initially bare ZrN(100), after adsorbing 7.2 H per nm², removal of one surface atom as Zr(g), 0.84 nm² cell / r²SCAN+rVV10 (remark: not checked against measurements; a rebuilt layer, which a real surface needn't reach; an upper bound) / removal energy at the easiest site found, with any ligands taken from the surface 8.67 eV
HF-covered Si(111)-(2×2) adatom–rest-atom reconstruction (3.9 HF per nm², starting from the bare surface), removal of one surface atom as SiF4(g), simulation cell with a 1.53 nm² cross-section parallel to the surface / rev-vdW-DF2//r²SCAN+rVV10 (remark: not checked against measurements; a rebuilt layer, which a real surface needn't reach; an upper bound) / removal energy at the easiest site found, with any ligands taken from the surface 2.13 eV
Ir(100) slab, initially bare, with Cl surface coverage of 3.4 atoms per square nanometre, removal of one surface atom as Ir(g), simulation cell with a 1.18 nm² cross-section parallel to the surface / rev-vdW-DF2//r²SCAN+rVV10 (remark: not checked against measurements; an upper bound) / removal energy at the easiest site found, with any ligands taken from the surface 7.82 eV
4H-SiC(11-20), clean before adsorbing 1.9 Cl nm⁻², removal of one surface atom as SiCl(g), simulation cell with a 1.07 nm² cross-section parallel to the surface / r²SCAN+rVV10 (remark: not checked against measurements; an upper bound) / removal energy at the easiest site found, with any ligands taken from the surface 6.04 eV
hydroxyl-terminated MgO(111) slab with 13.1 bridging OH per nm², modified by substituting F for 6.6 OH per nm², removal of one surface atom as MgF2(g), simulation cell with a 0.92 nm² cross-section parallel to the surface / HSE06//r²SCAN+rVV10 (remark: not checked against measurements; an upper bound) / removal energy at the easiest site found, with any ligands taken from the surface 6.39 eV
initially clean TiO$_2$-terminated tetragonal SrTiO$_3$(001) slab with 14.9 HF per square nanometre adsorbed, removal of one surface atom as TiF4(g), simulation cell with a 1.21 nm² cross-section parallel to the surface / rev-vdW-DF2//r²SCAN+rVV10 (remark: not checked against measurements; a rebuilt layer, which a real surface needn't reach; an upper bound) / removal energy at the easiest site found, with any ligands taken from the surface 2.92 eV
Ru(10-10) slab, initially bare, with F surface coverage of 2.2 atoms per square nanometre, removal of one surface atom as Ru(g), simulation cell with a 0.92 nm² cross-section parallel to the surface / RPBE//r²SCAN+rVV10 (remark: not checked against measurements; an upper bound; its electronic state is in doubt; not fully relaxed; r2SCAN+rVV10's magnetism here may be an artefact) / removal energy at the easiest site found, with any ligands taken from the surface 6.80 eV
HCl-adsorbed a-HfO$_2$ (7.5 HCl/nm², initially bare surface), removal of one surface atom as H2O(g), simulation cell with a 1.20 nm² cross-section parallel to the surface / rev-vdW-DF2//r²SCAN+rVV10 (remark: not checked against measurements; a rebuilt layer, which a real surface needn't reach; an upper bound; one patch of a glass that a learned potential made) / removal energy at the easiest site found, with any ligands taken from the surface 1.08 eV